DFT results

[DFT (r2SCAN)] CaPdTeO6 (P-31c, no. 163): electron DOS mass mde = 13 m0, CB effective density of states at 300 K = 1.2e+21 cm^-3, E_CB2 − E_CB1 = 0.00 eV, mh = 5.1 m0, density-of-states mass md* for holes = 13 m0, NV (300 K) = 1.1e+21 cm^-3
[DFT (r2SCAN)] Ca2AsPO7 (Cm, no. 8): ΔEf = -2.62 eV per atom
[hybrid DFT (HSE06)] ZnCo3(P2O7)2 (P21/c): size of the largest magnetic moment inside any cobalt atomic sphere = 2.63 μ_B
[DFT (r2SCAN)] MgZrN2 (I41/amd, no. 141): electron DOS mass mde = 0.40 m0, CB effective density of states at 300 K = 6.3e+18 cm^-3, E_CB2 − E_CB1 = 1.84 eV, mh = 0.60 m0, density-of-states mass md* for holes = 1.3 m0, NV (300 K) = 3.7e+19 cm^-3
[DFT (r2SCAN)] Zr3Al2O (P4132, no. 213): number of 4d electrons per zirconium atom in filled states = 3.0, occupied Zr 4d band centre relative to EF = -1.89 eV, number of 3p electrons per aluminum atom in filled states = 2.3, occupied Al 3p band centre relative to EF = -2.73 eV, number of 2p electrons per oxygen atom in filled states = 4.8, occupied O 2p band centre relative to EF = -6.58 eV
[DFT (r2SCAN)] BaMg5Ag2 (Immm): avg. Bader charge (Ba) = 1.18 e, avg. Bader charge (Mg) = 1.00 e, avg. Bader charge (Ag) = -3.08 e
[DFT (r2SCAN)] MnPt5As (P4/mmm, no. 123): real part of the dielectric function at 633 nm = -3.8, dielectric loss factor ε″ at 633 nm wavelength = 33
[DFT (r2SCAN)] Gd2W3O12 (C2/c, no. 15): electron effective mass m* = 2.20 m0
[hybrid DFT (HSE06)] LiCrV(P2O7)2 (P1): calculated direct gap Eg^dir = 2.66 eV
[DFT (r2SCAN)] Nb2RuPd (P4/mmm, no. 123): unscreened free-carrier plasma energy ħω_p = 5.50 eV, minimum unscreened plasma energy over polarizations = 3.83 eV, ħω of the lowest plasmon = 12.08 eV, plasmonic figure of merit −ε′/ε″ at 633 nm = 0.07, solar absorptance of an opaque sample = 34 %, visible transmittance T_vis at a film thickness of 10 nm = 13 %
[r2SCAN+rVV10] NiTeSe (Cm, no. 8): maximum ρλ over the transport axes = 41.4 ×10⁻¹⁶ Ω m²
[r2SCAN+U] TiV(PO4)2 (P1): C24 = 2.5 GPa, C25 = -4.2 GPa, C26 = -10.5 GPa, C34 = -7.0 GPa, C35 = -7.5 GPa, C36 = -6.6 GPa
[DFT (r2SCAN)] HfCo2Si2 (I4/mmm): avg. Bader charge (Hf) = 1.77 e, avg. Bader charge (Co) = -0.73 e, avg. Bader charge (Si) = -0.15 e
[DFT (r2SCAN)] Zr6SiAs2 (P-62m, no. 189): maximum ρλ over the transport axes = 46.9 ×10⁻¹⁶ Ω m²
[DFT (r2SCAN)] NaLiRhO3 (C2/m, no. 12): number of 4d electrons per rhodium atom in filled states = 7.0, occupied Rh 4d band centre relative to EF = -3.38 eV, number of 2p electrons per oxygen atom in filled states = 5.0, occupied O 2p band centre relative to EF = -3.71 eV
[DFT (r2SCAN)] Ca2MgIr4Sn3 (P-4m2, no. 115): modulus of elasticity in shear = 28.8 GPa, modulus of elasticity = 79.6 GPa, Poisson's ratio ν = 0.38, calculated density = 9.77 g/cm^3, bulk modulus under hydrostatic loading = 111 GPa, universal elastic anisotropy index = 0.59